Computed values

NbRu3Ni2Al4 (Amm2), neutral missing Al atom (next to 6 Al, 2 Ni and 6 Ru), vs. pure elements, 40 atoms/cell; PBEsol; defect formation energy: 3.4 eV
Ni5AuSn2 (Ama2), neutral antisite Sn on the Au sublattice, vs. pure elements, 48 atoms/cell; HSE06 (remark: doubtful: it includes the strain energy of another functional's geometry); defect formation energy: 0.1 eV
MgY3Sc3Se8 (R-3m), neutral H interstitial, vs. pure elements, 30 atoms/cell; LDA (remark: doubtful: it includes the strain energy of another functional's geometry); defect formation energy: 0.0 eV
Hf2Pd9Bi (P4/mmm), neutral missing Pd atom (site 3 of 4), vs. pure elements, 24 atoms/cell; PET-OMAD-S (machine-learned potential); defect formation energy: 2.3 eV
Bi3Se3O (P63/m), neutral missing Se atom, vs. pure elements, 28 atoms/cell; PBEsol (remark: doubtful); defect formation energy: 1.5 eV
In3AlSb4 (P3m1), neutral antisite In on the Al sublattice, vs. pure elements, 32 atoms/cell; PET-OMat-S (machine-learned potential); defect formation energy: -0.1 eV
Zn8S4Se3Te (Pmm2), neutral missing Zn atom (site 5 of 5), vs. pure elements, 32 atoms/cell; PBEsol; defect formation energy: 3.4 eV
Mo3VS5Se3 (Pm), neutral missing Mo atom (site 1 of 3), vs. pure elements, 24 atoms/cell; r2SCAN+D3(BJ); defect formation energy: 5.7 eV
Mg3Cd5Te8 (Pm), neutral missing Mg atom (site 2 of 3), vs. pure elements, 32 atoms/cell; r²SCAN (remark: doubtful: a missing or small moment may come from starting with too little spin, or none); defect formation energy: 4.1 eV
CuTi2Bi3 (P-4m2), neutral antisite Bi on the Ti sublattice, vs. pure elements, 24 atoms/cell; BLYP (remark: doubtful: it includes the strain energy of another functional's geometry); defect formation energy: 2.4 eV
ZrTi4N2 (R-3m), neutral Ti vacancy (site 1 of 2), 28-atom cell, from the pure elements; MACE-MPA-0 (machine-learned potential); defect formation energy: 3.3 eV
Y8ZnP3Te4 (R-3m), neutral P interstitial, 32-atom cell, from the pure elements; HSE06 (remark: doubtful: it includes the strain energy of another functional's geometry); defect formation energy: -1.1 eV